Calculated properties

One impact of a neutral 5 eV H atom on bare Si(100)-p(2×2) surface with asymmetric dimers (impact along the surface normal, target point offset 0.1 Å from the highest Si, lateral distances 0.10 Å to top Si and 1.82 Å to subsurface Si (1.4 Å deep), substrate temperature 0 K) was studied in r2SCAN molecular dynamics (remark: not checked against measurements; one trajectory, not a mean), where its exit energy of the reflected H equals 4.00 eV, its fraction of incident energy retained by the reflected H equals 79.9 %, its exit angle of the scattered H from the surface normal equals 12 ° and its angle between the incident and final velocities of the scattered H equals 168 °.
Within PBEsol molecular dynamics, one impact of a neutral 25 eV H atom on adsorbate-free monoclinic HfO₂(-111) (incident along the normal, aimed at a point 0.1 Å from the highest Hf atom, on a line that passes 1.69 Å from O at the top and 0.10 Å from Hf 0.9 Å below the top, slab at 0 K) (remark: not checked against measurements; one trajectory, not a mean) is found to have an exit energy of the reflected H of 24.47 eV and a fraction of incident energy retained by the reflected H of 97.9 %.